[PBEsol (partly with r2SCAN force constants) + T-matrix and Boltzmann transport] wurtzite BeO (P63mc), N on O's site, neutral, 1 unpaired electron, 1e20 defects/cm³ (remark: the same calculation in r2SCAN missed its lab check; leaves out scattering by the defect's spin or reorientation): average phonon-defect relaxation rate 1/τ at 3 THz, mass mismatch only = 0.0025 ns⁻¹, average phonon-defect relaxation rate 1/τ at 4 THz, mass mismatch only = 0.0081 ns⁻¹, average phonon-defect relaxation rate 1/τ at 6 THz, mass mismatch only = 0.043 ns⁻¹, average phonon-defect relaxation rate 1/τ at 8 THz, mass mismatch only = 0.16 ns⁻¹, average phonon-defect relaxation rate 1/τ at 12 THz, mass mismatch only = 1.3 ns⁻¹, average phonon-defect relaxation rate 1/τ at 16 THz, mass mismatch only = 1.8 ns⁻¹